Computed values

gas-phase reaction WF6 + B(OH)(OSiH3)2 → W(OB(OSiH3)2)F5 + HF, second reactant: a molecular model of boron's hydroxyl; surface modeled: silica by ωB97M-V//ωB97X-D3(BJ) → quantum tunnelling correction factor at 100 °C from the Eckart model for the highest transition state 1.1, quantum tunnelling correction factor at 200 °C from the Eckart model for the highest transition state 1.1, quantum tunnelling correction factor at 300 °C from the Eckart model for the highest transition state 1, quantum tunnelling correction factor at 400 °C from the Eckart model for the highest transition state 1
oxidative addition reaction Pt(CH3)2 + H2O → PtH(CH3)2(OH) in the gas phase by ωB97M-V//ωB97X-D3(BJ) → quantum tunnelling correction factor at 100 °C from the Eckart model for the highest transition state 1.7, quantum tunnelling correction factor at 200 °C from the Eckart model for the highest transition state 1.4, quantum tunnelling correction factor at 300 °C from the Eckart model for the highest transition state 1.3, quantum tunnelling correction factor at 400 °C from the Eckart model for the highest transition state 1.2
gas-phase reaction Ru(tmm)(CO)2 + Si(NH2)(OSiH3)3 → RuH(NHSi(OSiH3)3)(tmm)(CO)2, second reactant: a molecular model of an amino group on oxide; surface modeled: silicon oxynitride; tmm: trimethylenemethane by ωB97M-V//ωB97X-D3(BJ) → Eckart tunneling correction factor for the highest transition state on the singlet pathway at 100 °C 1, Eckart tunneling correction factor for the highest transition state on the singlet pathway at 200 °C 1, Eckart tunneling correction factor for the highest transition state on the singlet pathway at 300 °C 1, Eckart tunneling correction factor for the highest transition state on the singlet pathway at 400 °C 1
gas-phase ligand exchange Pt(CH3)3Cp + BH3 → PtH(CH3)2Cp + BH2CH3 by ωB97M-V//ωB97X-D3(BJ) → quantum tunnelling correction factor at 100 °C from the Eckart model for the highest transition state 1, quantum tunnelling correction factor at 200 °C from the Eckart model for the highest transition state 1, quantum tunnelling correction factor at 300 °C from the Eckart model for the highest transition state 1, quantum tunnelling correction factor at 400 °C from the Eckart model for the highest transition state 1
gas-phase reaction HfCl4 + Si(NH2)3 → HfCl3 + SiCl(NH2)3, second reactant: a molecular model of a K centre, which is a threefold Si with an unpaired electron; surface modeled: silicon nitride by ωB97M-V//ωB97X-D3(BJ) (remark: another of the model's groups binds in the highest saddle, which may lie too low) → quantum tunnelling correction factor at 100 °C from the Eckart model for the highest transition state 1, quantum tunnelling correction factor at 200 °C from the Eckart model for the highest transition state 1, quantum tunnelling correction factor at 300 °C from the Eckart model for the highest transition state 1, quantum tunnelling correction factor at 400 °C from the Eckart model for the highest transition state 1
the gas-phase ligand exchange Pt(MeCp)(CH3)3 + AlH3 → PtH(MeCp)(CH3)2 + AlH2(CH3) by ωB97M-V//ωB97X-D3(BJ) → quantum tunnelling correction factor at 100 °C from the Eckart model for the highest transition state 1.1, quantum tunnelling correction factor at 200 °C from the Eckart model for the highest transition state 1, quantum tunnelling correction factor at 300 °C from the Eckart model for the highest transition state 1, quantum tunnelling correction factor at 400 °C from the Eckart model for the highest transition state 1
gas-phase reaction MoOF4 + SiCl(OSiH3)3 → Mo(OSi(OSiH3)3)ClF4, second reactant: a molecular model of a chloride; surface modeled: silica by ωB97M-V//ωB97X-D3(BJ) → quantum tunnelling correction factor at 100 °C from the Eckart model for the highest transition state 1, quantum tunnelling correction factor at 200 °C from the Eckart model for the highest transition state 1, quantum tunnelling correction factor at 300 °C from the Eckart model for the highest transition state 1, quantum tunnelling correction factor at 400 °C from the Eckart model for the highest transition state 1
the gas-phase reaction Hf(CH3)2Cp2 + Si(O)(OSiH3)2 → Hf(OSi(OSiH3)2(cyclo[CHCHCHCHCH]))(CH3)2Cp, second reactant: a molecular model of a silanone, which is an Si=O; surface modeled: silica by ωB97M-V//ωB97X-D3(BJ) → quantum tunnelling correction factor at 100 °C from the Eckart model for the highest transition state 1, quantum tunnelling correction factor at 200 °C from the Eckart model for the highest transition state 1, quantum tunnelling correction factor at 300 °C from the Eckart model for the highest transition state 1, quantum tunnelling correction factor at 400 °C from the Eckart model for the highest transition state 1
the gas-phase oxidative addition Ru(CH3)Cp(CO) + NH3 → RuH(CH3)(NH2)Cp(CO) by ωB97M-V//ωB97X-D3(BJ) → quantum tunnelling correction factor at 100 °C from the Eckart model for the highest transition state 1.8, quantum tunnelling correction factor at 200 °C from the Eckart model for the highest transition state 1.4, quantum tunnelling correction factor at 300 °C from the Eckart model for the highest transition state 1.3, quantum tunnelling correction factor at 400 °C from the Eckart model for the highest transition state 1.2
oxidative addition reaction Co(CO)2(NO) + NH3 → CoH(NH2)(CO)2(NO) in the gas phase by ωB97M-V//ωB97X-D3(BJ) (remark: spin-contaminated) → quantum tunnelling correction factor at 100 °C from the Eckart model for the highest transition state 1.3, quantum tunnelling correction factor at 200 °C from the Eckart model for the highest transition state 1.2, quantum tunnelling correction factor at 300 °C from the Eckart model for the highest transition state 1.1, quantum tunnelling correction factor at 400 °C from the Eckart model for the highest transition state 1.1
addition reaction WOF4 + H2O → W(OH)2F4 in the gas phase by ωB97M-V//ωB97X-D3(BJ) (ωB97X-V for some structures) → quantum tunnelling correction factor at 100 °C from the Eckart model for the highest transition state 5.4, quantum tunnelling correction factor at 200 °C from the Eckart model for the highest transition state 2.6, quantum tunnelling correction factor at 300 °C from the Eckart model for the highest transition state 1.9, quantum tunnelling correction factor at 400 °C from the Eckart model for the highest transition state 1.6
gas-phase proton-transfer reaction Zn(C2H5)2 + HCl → Zn(C2H5)Cl + C2H6 by ωB97M-V//ωB97X-D3(BJ) → quantum tunnelling correction factor at 100 °C from the Eckart model for the highest transition state 1.8, quantum tunnelling correction factor at 200 °C from the Eckart model for the highest transition state 1.4, quantum tunnelling correction factor at 300 °C from the Eckart model for the highest transition state 1.3, quantum tunnelling correction factor at 400 °C from the Eckart model for the highest transition state 1.2
gas-phase proton-transfer reaction Al(CH3)2Cl + HCOOH → Al(HCOO)(CH3)2 + HCl by ωB97M-V//ωB97X-D3(BJ) → quantum tunnelling correction factor at 100 °C from the Eckart model for the highest transition state 1, quantum tunnelling correction factor at 200 °C from the Eckart model for the highest transition state 1, quantum tunnelling correction factor at 300 °C from the Eckart model for the highest transition state 1, quantum tunnelling correction factor at 400 °C from the Eckart model for the highest transition state 1
the gas-phase reaction SiCl(CH3)3 + SiF(OSiH3)3 → SiF(CH3)3 + SiCl(OSiH3)3, second reactant: a molecular model of a fluoride; surface modeled: silica by ωB97M-V//ωB97X-D3(BJ) → quantum tunnelling correction factor at 100 °C from the Eckart model for the highest transition state 1, quantum tunnelling correction factor at 200 °C from the Eckart model for the highest transition state 1, quantum tunnelling correction factor at 300 °C from the Eckart model for the highest transition state 1, quantum tunnelling correction factor at 400 °C from the Eckart model for the highest transition state 1
gas-phase reaction MoOCl4 + HOSiH2OSiH2OH → Mo(OSiH2OSiH2OH)(OH)Cl4, second reactant: a molecular model of a pair of neighbouring silanols; surface modeled: silica by ωB97M-V//ωB97X-D3(BJ) (ωB97X-V for some structures) → quantum tunnelling correction factor at 100 °C from the Eckart model for the highest transition state 2.7, quantum tunnelling correction factor at 200 °C from the Eckart model for the highest transition state 1.8, quantum tunnelling correction factor at 300 °C from the Eckart model for the highest transition state 1.5, quantum tunnelling correction factor at 400 °C from the Eckart model for the highest transition state 1.3
formation of HfI3 and CH3I from HfI4 and CH3 via gas-phase abstraction by ωB97M-V//ωB97X-D3(BJ) → quantum tunnelling correction factor at 100 °C from the Eckart model for the highest transition state 1, quantum tunnelling correction factor at 200 °C from the Eckart model for the highest transition state 1, quantum tunnelling correction factor at 300 °C from the Eckart model for the highest transition state 1, quantum tunnelling correction factor at 400 °C from the Eckart model for the highest transition state 1
the gas-phase reaction H2O + SiH(OSiH3)3 → H2 + Si(OH)(OSiH3)3, second reactant: a molecular model of a hydride; surface modeled: silica by ωB97M-V//ωB97X-D3(BJ) → quantum tunnelling correction factor at 100 °C from the Eckart model for the highest transition state 3.1, quantum tunnelling correction factor at 200 °C from the Eckart model for the highest transition state 1.9, quantum tunnelling correction factor at 300 °C from the Eckart model for the highest transition state 1.5, quantum tunnelling correction factor at 400 °C from the Eckart model for the highest transition state 1.4
gas-phase insertion Si(CH3)3(N(CH3)2) + SiH2 → CH3N(CH3)Si(CH3)2SiH2CH3 by ωB97M-V//ωB97X-D3(BJ) → quantum tunnelling correction factor at 100 °C from the Eckart model for the highest transition state 1.1, quantum tunnelling correction factor at 200 °C from the Eckart model for the highest transition state 1, quantum tunnelling correction factor at 300 °C from the Eckart model for the highest transition state 1, quantum tunnelling correction factor at 400 °C from the Eckart model for the highest transition state 1
gas-phase reaction RuCp2 + SiH(OSiH3)3 → RuHCp + Si(OSiH3)3(cyclo[CHCHCHCHCH]), second reactant: a molecular model of a hydride; surface modeled: silica by ωB97M-V//ωB97X-D3(BJ) → quantum tunnelling correction factor at 100 °C from the Eckart model for the highest transition state 1, quantum tunnelling correction factor at 200 °C from the Eckart model for the highest transition state 1, quantum tunnelling correction factor at 300 °C from the Eckart model for the highest transition state 1, quantum tunnelling correction factor at 400 °C from the Eckart model for the highest transition state 1
gas-phase proton-transfer reaction RuF5 + N2H4 → Ru(NH2NH)F4 + HF by ωB97M-V//ωB97X-D3(BJ) → Eckart tunneling factor at the highest transition state (100 °C, quartet path) 1, Eckart tunneling factor at the highest transition state (200 °C, quartet path) 1, Eckart tunneling factor at the highest transition state (300 °C, quartet path) 1, Eckart tunneling factor at the highest transition state (400 °C, quartet path) 1
gas-phase ligand exchange Mo(CH2CHCH2)Cp(CO)2 + Al(CH3)3 → Mo(CH2CHCH2)(CH3)(CO)2 + Al(CH3)2Cp by ωB97M-V//ωB97X-D3(BJ) → quantum tunnelling correction factor at 100 °C from the Eckart model for the highest transition state 1, quantum tunnelling correction factor at 200 °C from the Eckart model for the highest transition state 1, quantum tunnelling correction factor at 300 °C from the Eckart model for the highest transition state 1, quantum tunnelling correction factor at 400 °C from the Eckart model for the highest transition state 1
the gas-phase protolysis Si(CH3)3(N(CH3)2) + HCOOH → Si(CH3)3(OCHO) + HN(CH3)2 by ωB97M-V//ωB97X-D3(BJ) → quantum tunnelling correction factor at 100 °C from the Eckart model for the highest transition state 1, quantum tunnelling correction factor at 200 °C from the Eckart model for the highest transition state 1, quantum tunnelling correction factor at 300 °C from the Eckart model for the highest transition state 1, quantum tunnelling correction factor at 400 °C from the Eckart model for the highest transition state 1
the gas-phase ligand exchange Ru(acac)2(CO)2 + SiH2Cl2 → Ru(acac)Cl(CO)2 + SiH2ClOC(CH3)(CHC(CH3)(O)), acac: acetylacetonate by ωB97M-V//ωB97X-D3(BJ) (ωB97X-V for some structures) → quantum tunnelling correction factor at 100 °C from the Eckart model for the highest transition state 1, quantum tunnelling correction factor at 200 °C from the Eckart model for the highest transition state 1, quantum tunnelling correction factor at 300 °C from the Eckart model for the highest transition state 1, quantum tunnelling correction factor at 400 °C from the Eckart model for the highest transition state 1
gas-phase oxidative addition CoCp(CO) + CH3OH → CoH(CH3O)Cp(CO) by ωB97M-V//ωB97X-D3(BJ) → Eckart tunneling correction factor for the highest transition state on the singlet pathway at 100 °C 2.4, Eckart tunneling correction factor for the highest transition state on the singlet pathway at 200 °C 1.7, Eckart tunneling correction factor for the highest transition state on the singlet pathway at 300 °C 1.4, Eckart tunneling correction factor for the highest transition state on the singlet pathway at 400 °C 1.3
protonolysis reaction TaF5 + HN(CH3)2 → Ta(N(CH3)2)F4 + HF in the gas phase by ωB97M-V//ωB97X-D3(BJ) → quantum tunnelling correction factor at 100 °C from the Eckart model for the highest transition state 1, quantum tunnelling correction factor at 200 °C from the Eckart model for the highest transition state 1, quantum tunnelling correction factor at 300 °C from the Eckart model for the highest transition state 1, quantum tunnelling correction factor at 400 °C from the Eckart model for the highest transition state 1
gas-phase reaction Ru(chd)(CO)2 + B(OH)(OSiH3)2 → RuH(OB(OSiH3)2)(chd)(CO)2, second reactant: a molecular model of boron's hydroxyl; surface modeled: silica; chd: 1,3-cyclohexadiene by ωB97M-V//ωB97X-D3(BJ) → quantum tunnelling correction factor at 100 °C from the Eckart model for the highest transition state 2.8, quantum tunnelling correction factor at 200 °C from the Eckart model for the highest transition state 1.8, quantum tunnelling correction factor at 300 °C from the Eckart model for the highest transition state 1.5, quantum tunnelling correction factor at 400 °C from the Eckart model for the highest transition state 1.3
gas-phase ligand exchange between TiI4 and SiH2Cl2 to form TiClI3 and SiH2ClI by ωB97M-V//ωB97X-D3(BJ) → quantum tunnelling correction factor at 100 °C from the Eckart model for the highest transition state 1, quantum tunnelling correction factor at 200 °C from the Eckart model for the highest transition state 1, quantum tunnelling correction factor at 300 °C from the Eckart model for the highest transition state 1, quantum tunnelling correction factor at 400 °C from the Eckart model for the highest transition state 1
gas-phase ligand exchange MoH2Cp2 + SiH3N(CH3)2 → MoH(N(CH3)2)Cp2 + SiH4 by ωB97M-V//ωB97X-D3(BJ) → quantum tunnelling correction factor at 100 °C from the Eckart model for the highest transition state 1.2, quantum tunnelling correction factor at 200 °C from the Eckart model for the highest transition state 1.1, quantum tunnelling correction factor at 300 °C from the Eckart model for the highest transition state 1.1, quantum tunnelling correction factor at 400 °C from the Eckart model for the highest transition state 1.1
gas-phase proton-transfer reaction IrF6 + HCOOH → Ir(HCOO)F5 + HF by ωB97M-V//ωB97X-D3(BJ) → quantum tunnelling correction factor at 100 °C from the Eckart model for the highest transition state 1, quantum tunnelling correction factor at 200 °C from the Eckart model for the highest transition state 1, quantum tunnelling correction factor at 300 °C from the Eckart model for the highest transition state 1, quantum tunnelling correction factor at 400 °C from the Eckart model for the highest transition state 1
gas-phase silylation RuCp2 + SiH4 → Ru(SiH3)Cp + CpH by ωB97M-V//ωB97X-D3(BJ) → quantum tunnelling correction factor at 100 °C from the Eckart model for the highest transition state 1, quantum tunnelling correction factor at 200 °C from the Eckart model for the highest transition state 1, quantum tunnelling correction factor at 300 °C from the Eckart model for the highest transition state 1, quantum tunnelling correction factor at 400 °C from the Eckart model for the highest transition state 1
the gas-phase reaction WF6 + SiH3OSiOSiH3 → W(SiF(OSiH3)2)F5, second reactant: a molecular model of a twofold Si, which is a silylene; surface modeled: silica by ωB97M-V//ωB97X-D3(BJ) → quantum tunnelling correction factor at 100 °C from the Eckart model for the highest transition state 1, quantum tunnelling correction factor at 200 °C from the Eckart model for the highest transition state 1, quantum tunnelling correction factor at 300 °C from the Eckart model for the highest transition state 1, quantum tunnelling correction factor at 400 °C from the Eckart model for the highest transition state 1
gas-phase ligand exchange between Co(CH2CHCH2)(CO)3 and SiH2Cl2 to form CoH(CO)3 and SiHCl2CH2CHCH2 by ωB97M-V//ωB97X-D3(BJ) → quantum tunnelling correction factor at 100 °C from the Eckart model for the highest transition state 1, quantum tunnelling correction factor at 200 °C from the Eckart model for the highest transition state 1, quantum tunnelling correction factor at 300 °C from the Eckart model for the highest transition state 1, quantum tunnelling correction factor at 400 °C from the Eckart model for the highest transition state 1